Computed values

HSE06 ΔSCF on r2SCAN geometries run on 2H-MoS2, defect pair of an interstitial H atom and a Ti atom occupying a Mo lattice site (H_i–Ti_Mo), 2H polytype, at the measured lattice, charge -1, atom: Ti with 6 S at 2.39 to 2.42 Å, part of the defect (remark: such values missed their lab check, which had only other elements) finished: Ti 2p XPS chemical shift vs. Ti on the Mo site (q = -2) = 0.50 eV
RPBE + defect scattering theory run on Nb3Al (space group Pm-3n), rearranged defect originating from N_Al (remark: not checked against measurements; the lattice has imaginary phonons in one or more functionals; may not be converged with the cell's size; a host atom left its site as it relaxed; probably only metastable against splitting into two defects) finished: residual resistivity increase per at.% of defects, dilute limit = 53.3 μΩ cm per at.%